- In3AlP4 [Cm], -2.4% uniaxial strain along [001]: DFT (PBE) V/N 24.5 Å³ per atom
- Zn₃As₂S₂Cl₈ [C2/m, monoclinic]: DFT (PBEsol) theoretical density 2.852 g/cm³, avg. NN distance rNN 2.335 Å, cell parameter a 12.09 Å, unit-cell edge length b 7.184 Å, lattice parameter c 9.501 Å, angle between the a and c axes of the conventional cell 101.7 degrees
- ordered InP₀.₅As₀.₅ [P3m1, trigonal]: PBE+D3(BJ) formation enthalpy -0.20 eV/atom
- ordered Na₀.₅Li₀.₅C [C2/c, monoclinic]: PET-OMat-S (machine-learned potential) lowest optical-branch frequency at the BZ center (negative for an imaginary mode) 83.92 cm^-1
- Mg₂AsBr [R3̄m, rhombohedral], ε_biax = +1% in the (101̄0) plane: DFT (PBE) theoretical E_gap 0.59 eV
- CoCu3Al3 [R3m]: EAM (force field) (remark: doubtful: it relaxed to a cell whose proportions differ from the given one's by over 8%) isotropic shear modulus μ (Hill approximation) 27.98 GPa, aggregate Young's modulus Y (VRH) 76.09 GPa, C11 136.4 GPa, C12 68.43 GPa, C13 61.05 GPa, C33 159.8 GPa
- Hf₃GeO₈ [P4̄3m, cubic], ε_biax = -2% in the (111) plane: HSE06@PBE theoretical min. direct gap 6.314 eV
- ordered In₀.₅Ga₀.₅P₀.₅As₀.₅ [P4̄m2, tetragonal]: PBE0@PBE theoretical min. direct gap 1.830 eV